SevenNet-l3i5 (machine-learned potential) gives La2AsO2 (space group I4/mmm) a bulk modulus B of 54 GPa.

PET-OMat-S (machine-learned potential) gives PdNi3Si2 (palladium nickel silicide) (space group P-3m1) (remark: without LO-TO splitting) a maximum zone-center phonon frequency (no LO-TO splitting) of 383 cm^-1.

DFT (PBEsol) predicts that sulvanite-type copper niobium selenide has a formation energy per atom of -0.49 eV atom⁻¹.

DFT (PBE) gives ScGaInAlO6 (space group Cm) (-0.8% uniaxial strain along [010]) an electron band mass of 0.35 mₑ.